Calculated properties

Crystal  System  Method  Remark  Result
InGaZnO4 in a low-density amorphous state at 5.24 g/cm³  O atom (of a hydroxyl; neighbours Ga at 2.02 Å (which has 5 O), In at 2.06 Å (5 O); H at 0.981 Å; 0.98 Å from the defect) at interstitial H (charge +1; as a hydroxyl; nearest metals Ga at 2.5 Å, Ga at 2.6 Å, Zn at 2.6 Å, In at 2.7 Å and Ga at 2.9 Å), broadening width 1 eV, energies corrected to reproduce the experimental peak in ZnO  LAK with a full core hole on r2SCAN geometries  such values missed their lab check; a learned potential made the glass  oxygen K-edge XAS onset (0.25 Mb cross-section threshold) 532.70 eV; spectral centroid E_c of the oxygen K-edge absorption in the range 528 to 548 eV 539.74 eV; position of the only O K-edge absorption peak 540.1 eV
amorphous 1:3:2 indium-gallium-zinc oxide  O atom (neighbours Ga at 1.91 Å (which has 5 O), Zn at 1.94 Å (4 O), Zn at 2.07 Å (4 O), Zn at 2.22 Å (4 O); 3.93 Å from the defect) at an O vacancy (charge 0; the missing O was bonded to 3 In and 1 Ga; nearest metals Ga at 1.7 Å, In at 2.2 Å, In at 2.5 Å, In at 2.6 Å and Zn at 3.1 Å), broadening width 1 eV, energies corrected to reproduce the experimental peak in ZnO  r2SCAN with a full core hole  such values missed their lab check; a learned potential made the glass  oxygen K-edge XAS onset (0.25 Mb cross-section threshold) 532.39 eV; spectral centroid E_c of the oxygen K-edge absorption in the range 528 to 548 eV 538.56 eV; O K-edge XAS peak position (1st of 3 peaks) 534.6 eV; energy of the 2nd of 3 peaks in the O K-edge XANES 544.1 eV; O K-edge absorption peak energy (3rd of 3 peaks) 546.7 eV